DFT results

RuO4 adsorbed on (-111) facet of monoclinic HfO2 bearing 2.3 terminal and 6.9 bridging chlorine atoms per square nanometer (1.31 nm² cell) was studied in transition-state theory on optB88-vdW//r2SCAN+rVV10 (remark: not checked against measurements; includes the strain of a crowded layer), where its Arrhenius activation energy E_a,des for desorption of the intact molecule, T = 250 °C equals 0.28 eV, its log10 of the molecular desorption rate constant in s⁻¹ at 150 °C equals 11.6, its log10 of the molecular desorption rate constant in s⁻¹ at 250 °C equals 12.3, its log10 of the molecular desorption rate constant in s⁻¹ at 350 °C equals 12.7 and its log10 of the molecular desorption rate constant in s⁻¹ at 450 °C equals 13.0.